Computed values

- perovskite-phase SrTiO₃ with Ba occupying 4 of the Sr sites in 8 formula units, one quasi-random cell, (001) film at +2% biaxial strain, space group Ama2: HSE06 on r2SCAN+rVV10 geometries (remark: not checked against measurements; for one orientation of the dopants) calculated energy gap 3.73 eV
- HCOOH* fragmentation step giving HCO* + OH* on an Rh(111) slab: optB88-vdW//rev-vdW-DF2 (remark: the same calculation in rev-vdW-DF2 missed its lab check) transition-state energy relative to the adsorbed reactant 0.50 eV, transition-state energy referenced to the vapor-phase reactant -0.27 eV
- gas-phase protolysis Ir(acac)(cod) + HI → Ir(cod)I + Hacac, Hacac: acetylacetone (enol), acac: acetylacetonate, cod: 1,5-cyclooctadiene: ωB97M-V//ωB97X-D3(BJ) (remark: this method missed its lab check on activation energies; the saddle lies below the separated products) ΔH‡(298 K) relative to separated reactants on the singlet surface 22.1 kJ/mol
- Si(100) 2×1 with both atoms of every dimer bearing one F, etch step (*Si)SiF3 + H(g) → *Si• + SiHF3(g) (H• breaking the last Si-Si back bond; once the site has reacted with 2 F2), surface area of 1.18 nm² per cell: HSE06-D3(BJ)//r2SCAN+rVV10 (remark: not checked against measurements) E_ads before reaction (negative = bound) -0.01 eV, reaction energy from the separated reactants to the separated products -1.63 eV, ΔE from separated reactants to adsorbed products, prior to desorption -2.07 eV, reaction energy of the product desorption step 0.44 eV
- amorphous HfO2 on amorphous InGaZn4O7, Zn atom (bonded to 4 O at 1.90 to 2.04 Å; 2.5 Å from the defect's centre; 2.0 Å into the amorphous InGaZn4O7 from the interface) at an O vacancy with added 2 H (charge +2; 0.1 Å into the amorphous InGaZn4O7 from the interface) in a stack: r2SCAN ΔSCF on HSE06 geometries (remark: atoms' shifts narrowly missed their lab check; one small model of the interface; includes a wider rearrangement of the stack) Zn 2p core-level shift with respect to the mean binding energy in the interior of a-InGaZn₄O₇ without the defect 0.05 eV
- gas-phase ion-pair dissociation e⁻ + Co(O)H → CoH⁺ + O⁻ + e⁻: r2SCAN-D4//ωB97X-D3(BJ) (remark: not checked against measurements) thermochemical onset at 0 K 11.12 eV
- amorphous hydrogenated silicon-rich nitride (SiN:H) with 13 atomic percent hydrogen (simulation cell Si₅₂N₅₆H₁₆), reaction Si-N + NH3 → Si-NH2 + H-N of one molecule with one Si-N bond, at one 1.78 Å bond picked for a low transition state, with the attacked Si bonded to 3 N and 1 Si, and the leaving N to 3 Si at angles of 103° and 113° to the bond, with the molecule beside it, before it reacts: r2SCAN+rVV10 (remark: the glass is a bond-switching model) attacked-Si Bader charge 2.79 e, Bader effective charge of the departing N atom -2.28 e, Bader charge q of the N from the incoming molecule -1.36 e, AIM charge on the hydrogen atom being transferred 0.47 e
- reaction WF₃Cl(g) → WF₂Cl(g) + F(g): ωB97M-V//ωB97X-D3(BJ) (remark: not checked against measurements; a ground state's spin is unsure) bond dissociation energy at 0 K 5.18 eV